Computed values

| formula | system | theory | remark | attacked-Ta Bader charge [e] | net atomic charge of the leaving N from Bader analysis [e] | Bader effective charge of the Cl atom originating from the molecule [e] | AIM charge on the hydrogen atom being transferred [e] |
|---|---|---|---|---|---|---|---|
| Ta3N5 (amorphous) | reaction Ta-N + HCl → Ta-Cl + H-N of one molecule with one Ta-N bond, at one 2 Å bond picked for a low transition state, with the attacked Ta bonded to 5 N, and the leaving N to 3 Ta at angles of 113° and 137° to the bond, in the product | r2SCAN+rVV10 | a learned potential made the glass; other bonds change too; the molecule splits at another bond first; the attacked bond doesn't fully break | 2.56 | -1.56 | -0.64 | 0.46 |